Computed values

Task: estimate the HSE06 result for the (100) surface of Bi3InSn2Se8 (C2/m) (ending in Sn over 2 Se, from the bulk band edges).
Answer: ionization potential 4.7 eV

Task: estimate the r2SCAN result for a (20-1)-oriented monoclinic LaY<sub>3</sub>O<sub>6</sub> surface (C2) (terminated by YO<sub>3</sub> over 2 La, from the bulk band edges).
Answer: ionization potential 4.6 eV

Q: What does HSE06 give for a (21-30)-oriented stillwellite-type BaBPO<sub>5</sub> surface (terminated by O over half a layer of O, BaP (out of Ba<sub>2</sub>BP<sub>2</sub>O<sub>2</sub>), O (out of 3 O), O (out of BO<sub>2</sub>), O, half a layer of O, BaBP (out of Ba<sub>2</sub>BP<sub>2</sub>O<sub>2</sub>), BO<sub>2</sub>, O, 3 O, O, BO (out of BO<sub>2</sub>) and BaP, from the bulk band edges)?
A: The ionization potential is 7.9 eV.

Task: estimate the HSE06 result for a (001)-oriented orthorhombic In<sub>2</sub>O<sub>3</sub> surface (Pbca) (terminated by O over In and O, from the bulk band edges).
Answer: ionization potential 7.0 eV
Experimentally, In2O3 (Ia-3) has an ionisation energy of 8.15 eV.

Task: estimate the r2SCAN result for a (100)-oriented tetragonal TiSn<sub>2</sub>O<sub>4</sub> surface (P4<sub>2</sub>/mbc) (terminated by Sn (out of SnO<sub>2</sub>) over 2 O (out of SnO<sub>2</sub>) and Sn, from the bulk band edges).
Answer: ionization potential 4.5 eV

Q: What does HSE06 give for a (10-11)-oriented rhombohedral KAsF<sub>6</sub> surface (R-3) (terminated by half a layer of K over F, from the bulk band edges)?
A: The ionization potential is 9.4 eV.

Q: What does r2SCAN give for a (100)-oriented beta-ZnP<sub>2</sub>O<sub>6</sub> surface (terminated by half a layer of O over O and 2 P, from the bulk band edges)?
A: The ionization potential is 10.6 eV.

Task: estimate the HSE06 result for the (101) surface of Sr3InP3 (Pnma) (ending in Sr (out of SrP) over P (out of SrP) and Sr, from the bulk band edges).
Answer: ionization potential 3.0 eV

Q: What does r2SCAN give for a (100)-oriented orthorhombic BiTaO<sub>4</sub> surface (Pnc2) (terminated by half a layer of Bi over O, from the bulk band edges)?
A: The ionization potential is 5.2 eV.

Task: estimate the r2SCAN result for a (10-11)-oriented trigonal Mg<sub>4</sub>Nb<sub>2</sub>O<sub>9</sub> surface (P-3c1) (terminated by O (out of 3 O) over Mg (out of Mg<sub>2</sub>Nb), O (out of 3 O), 2 O (out of 3 O), MgNb (out of Mg<sub>2</sub>Nb), 2 O (out of 3 O) and Mg<sub>2</sub>Nb, from the bulk band edges).
Answer: ionization potential 7.0 eV

Q: What does r2SCAN give for a (111)-oriented orthorhombic Gd<sub>2</sub>CuO<sub>4</sub> surface (Cmce) (terminated by O over 2 Cu, from the bulk band edges)?
A: The ionization potential is 5.7 eV.

Task: estimate the HSE06 result for a (101)-oriented orthorhombic RbBaTaS<sub>4</sub> surface (Pnma) (terminated by 2 S over Rb, from the bulk band edges).
Answer: ionization potential 5.7 eV

Q: What does HSE06 give for a (10-12)-oriented trigonal BiTiTaO<sub>6</sub> surface (P-31c) (terminated by 2 O over 2 O and TiTa, from the bulk band edges)?
A: The ionization potential is 6.7 eV.

Task: estimate the HSE06 result for a (001)-oriented orthorhombic Rb<sub>2</sub>AgCl<sub>3</sub> surface (Pnma) (terminated by Ag over Cl, from the bulk band edges).
Answer: ionization potential 7.1 eV

Q: What does HSE06 give for a (110)-oriented tetragonal MgNi<sub>2</sub>O<sub>4</sub> surface (I4<sub>1</sub>/a) (terminated by half a layer of Mg over O, from the bulk band edges)?
A: The ionization potential is 6.2 eV.

Q: What does HSE06 give for a (110)-oriented ullmannite-type IrSbSe surface (terminated by Se over Ir<sub>2</sub>SbSe, from the bulk band edges)?
A: The ionization potential is 5.5 eV.